Computed values

DFT-r2SCAN run on Si on Hf's site near the interface of HfO2/SiO2 on Si(001), 1.9 Å into the amorphous HfO2 from interface 3, the second interface of SiO2 with HfO2, at a site bonded to 6 O (remark: one site in one model; shallow levels aren't counted) finished: q for all EF within the Si band gap = 0.00 e
DFT-r2SCAN run on nitrogen vacancy with added fluorine near the interface between Si3N4 and (001) silicon, distance from interface 1 into the amorphous Si3N4: 2.1 Å (remark: one site in one model; shallow levels aren't counted; includes a wider rearrangement of the stack; the defect moves or rebonds away from this site) finished: q for all EF within the Si band gap = 0.00 e